orthorhombic ordered Mg0.4Zn0.6O (space group Imm2, orthorhombic), -0.75% (001) biaxial strain; DFT (PBEsol) (remark: doubtful); reciprocal of the direction-averaged inverse hole effective mass 0.765 m_0
orthorhombic ordered Mg0.25Zn0.75O (space group Amm2, orthorhombic), +1% [100] uniaxial strain; DFT (PBEsol); reciprocal of the direction-averaged inverse hole effective mass 0.602 m_0; strain energy 0.462 meV/atom; longitudinal stress in uniaxial tension (+) or compression (−) 1.179 GPa
trigonal ordered W0.25Mo0.75Se0.25Te1.75 (space group P3m1, trigonal), +0.75% (0001) biaxial strain; rVV10; reciprocal of the direction-averaged inverse hole effective mass 1.128 m_0; strain energy 1.290 meV/atom; average in-plane stress (σ_xx + σ_yy)/2 (tensile > 0) 1.051 GPa
monoclinic Ba4 Ga1 O8 Ta1 (space group C2/m, monoclinic), +2.4% [100] uniaxial strain; DFT (PBEsol) (remark: doubtful); reciprocal of the direction-averaged inverse hole effective mass 3.075 m_0
AlB3N4 (space group P-4m2), +3% biaxial strain in the (110) plane, other dimensions held; GFN1-xTB (tight binding); reciprocal of the direction-averaged inverse hole effective mass 1.426 m_0; strain energy 24.90 meV/atom; average in-plane stress (σ_xx + σ_yy)/2 (tensile > 0) 17.34 GPa
BiSb3Se3Te3 (space group R3m); PBE+D3(BJ) (remark: doubtful: the gap is so narrow that the bands may be inverted); reciprocal of the direction-averaged inverse hole effective mass 0.272 m_0
CsKI2 (space group P-3m1); DFT (PBE); reciprocal of the direction-averaged inverse hole effective mass 1.248 m_0; Voigt–Reuss–Hill shear modulus 4.42 GPa; isotropic Young's modulus in the Voigt–Reuss–Hill (VRH) scheme 11.42 GPa; second-order elastic constant C11 13.09 GPa; second-order elastic constant C12 6.95 GPa
anti-Ruddlesden–Popper Ba4As2O, +2.4% (100) biaxial strain; GLLB-SC; reciprocal of the direction-averaged inverse hole effective mass 0.432 m_0
trigonal ordered Cd0.25Hg0.25Zn0.5S (space group P3m1, trigonal), P3m1 configuration, 30% heteroatomic pairs; r2SCAN meta-GGA; reciprocal of the direction-averaged inverse hole effective mass 0.532 m_0; energy measured from that of the P3m1 ordering with an unlike-pair fraction of 20% 1.187 meV/atom
rhombohedral ordered K0.5Na2Li0.5Sb (space group R-3m, rhombohedral); DFT (PBEsol); reciprocal of the direction-averaged inverse hole effective mass 0.419 m_0
monoclinic Al3 As2 Sb1 (space group Cm, monoclinic); r2SCAN meta-GGA (remark: doubtful); reciprocal of the direction-averaged inverse hole effective mass 0.395 m_0
trigonal Ba2 Ca1 O9 Sn3 (space group P-3m1, trigonal); r2SCAN meta-GGA (remark: doubtful); reciprocal of the direction-averaged inverse hole effective mass 1.047 m_0
NaZnF3 (space group Pnma), -1.5% biaxial strain in the (001) plane; DFT (PBE) (remark: doubtful); reciprocal of the direction-averaged inverse hole effective mass 1.644 m_0
rhombohedral ordered LiTa0.5Nb0.5O3 (space group R3, rhombohedral), +1.5% biaxial (0001) strain at constant perpendicular cell length; DFT (PBE); reciprocal of the direction-averaged inverse hole effective mass 2.027 m_0; strain energy 4.442 meV/atom; average in-plane stress (σ_xx + σ_yy)/2 (tensile > 0) 4.470 GPa
trigonal Ga2 In1 O6 Sc1 (space group P-3m1, trigonal), sheared by +3% between the [0001] and [1-100] axes; DFT (PBE); reciprocal of the direction-averaged inverse hole effective mass 2.005 m_0; strain energy 3.096 meV/atom; shear stress component 2.818 GPa
orthorhombic Ba2 Ca1 Hf3 O9 (space group Cmmm, orthorhombic); DFT (PBEsol) (remark: doubtful); reciprocal of the direction-averaged inverse hole effective mass 1.264 m_0
GaAl7N8 (space group P3m1); MS2; reciprocal of the direction-averaged inverse hole effective mass 0.756 m_0
tetragonal Ba1 Hf1 O6 Sn1 Sr1 (space group P4/nmm, tetragonal); r2SCAN meta-GGA; reciprocal of the direction-averaged inverse hole effective mass 1.425 m_0; Voigt–Reuss–Hill shear modulus 104.9 GPa; isotropic Young's modulus in the Voigt–Reuss–Hill (VRH) scheme 260.4 GPa; second-order elastic constant C11 301.5 GPa; second-order elastic constant C12 110.3 GPa
orthorhombic Al1 B7 N8 (space group Amm2, orthorhombic); DFT-LDA (remark: doubtful); reciprocal of the direction-averaged inverse hole effective mass 1.111 m_0
NiO (space group R-3m); MS2; reciprocal of the direction-averaged inverse hole effective mass 0.846 m_0; maximum spin magnetic moment on a single atom 1.563 μ_B [measured: ordered moment = 1.8 μB (NaCl type, rhombohedrally distorted, for Ni); NiO (rocksalt, Fm-3m): hole mass = 6 m_e]
ScGa3O6 (space group Cm); PW91 (remark: doubtful); reciprocal of the direction-averaged inverse hole effective mass 1.085 m_0
tetragonal ordered KTa0.5Nb0.5O3 (space group P4mm, tetragonal), +1.6% (001) biaxial strain; DFT (PBE) (remark: doubtful); reciprocal of the direction-averaged inverse hole effective mass 1.579 m_0
orthorhombic ordered CdSe0.5S0.25Te0.25 (space group Pmm2, orthorhombic), +3% strain along [100], no Poisson relaxation; r2SCAN+D3(BJ); reciprocal of the direction-averaged inverse hole effective mass 0.256 m_0
orthorhombic Mg3 S3 Se4 Zn4 (space group Imm2, orthorhombic), -1.5% (001) biaxial strain; vdW-DF-cx; reciprocal of the direction-averaged inverse hole effective mass 0.440 m_0; strain energy 2.142 meV/atom; average in-plane stress (σ_xx + σ_yy)/2 (tensile > 0) -0.957 GPa